Calculated properties

r²SCAN run on Zn(AsF6)2 in P-1 finished: r2SCAN gap without SOC = 5.38 eV
r²SCAN run on orthorhombic LaMn6GaGe5 in Amm2, no. 38 finished: C11 = 240 GPa, C12 = 42.9 GPa, C13 = 37.7 GPa, C22 = 128 GPa, C23 = 25.6 GPa, C33 = 121 GPa
r²SCAN run on triclinic MgNiZn3 in P1, no. 1 finished: density of states at the Fermi energy = 0.28 per eV per atom
r2SCAN+rVV10 run on monoclinic Ba2PdBi2 in C2/m, no. 12 finished: minimum Pd–Bi interatomic distance = 2.85 Å, minimum Ba–Bi interatomic distance = 3.48 Å